When ZrTaN$_{3}$ [Pnma] is calculated with HSE06 with spin-orbit coupling, the E$_{g}$ (HSE06+SOC) is 0.49 eV and the signed inversion gap at the HSE06 level (positive if normal, negative if inverted) is 1.79 eV.

When Cu$_{2}$BeGeTe$_{4}$ [I$\bar{4}$2m] is calculated with HSE06 with spin-orbit coupling, the E$_{g}$ (HSE06+SOC) is 0.00 eV.

We ran HSE06 with spin-orbit coupling on Sn$_{3}$TeSe$_{2}$ [P$\bar{3}$m1] and found that its E$_{g}$ (HSE06+SOC) is 0.10 eV and its signed inversion gap at the HSE06 level (positive if normal, negative if inverted) is 0.22 eV.